First-principles data

Ti4Co16CuNi3 (space group P-43m) / PET-OMat-S (machine-learned potential) / compression modulus 169 GPa
YZrBi (1 0 0) surface (space group I4/mmm), thickness t = 8.5 Å / PBEsol / surface energy per unit area 1.37 J/m^2
MnFe4Ni (0 1 0) surface (space group Amm2), thickness t = 5.7 Å / HSE06 / net spin moment 2.83 μ_B/atom
KCuTe (11-20) surface (space group P63/mmc), thickness t = 4.4 Å / PET-OMat-S+D3(BJ) (machine-learned potential) / surface energy per unit area 0.48 J/m^2
Hf3SnSe8 (space group P2/m), sheet, 1 monolayer / r2SCAN+D3(BJ) / ionisation energy 6.08 eV
MoOCl3 (space group P21/c) / v2-sregTM / highest spin moment of any atom 0.816 μB
Mg3MoO6 (space group R3), substitutional Sb impurity at the Mg site (site 1 of 3), site fraction 1/21 / r2SCAN / calculated maximum bandgap in the neighbourhood of the Fermi energy 2.247 eV / calculated HOMO-LUMO gap 0.443 eV
AgCuIn4 (space group Cccm), neutral missing In atom (site 1 of 2), 36-atom supercell / r2SCAN+SOC (remark: doubtful) / DOS near EF (about ±0.4 eV) 0.345 states/eV per atom
MgPb3SnS5 (11-20) surface (space group R3m), thickness t = 4.0 Å / PBEsol / EA 2.97 eV
D022 TaPd3 (space group I4/mmm), Ir substituting for Ta, 1 in 9 / r2SCAN / DOS near EF (about ±0.4 eV) 0.434 states/eV per atom
In3Sn (1 0 0) surface (space group I4/mmm), thickness t = 4.7 Å / HISS / calculated E_gap 0.00 eV
Hf4PdCu (space group P4/mmm), neutral H interstitial, 54-atom host supercell, chemical potentials taken from the elemental phases / r2SCAN+SOC (remark: doubtful: it includes the strain energy of another functional's geometry) / E_form -0.75 eV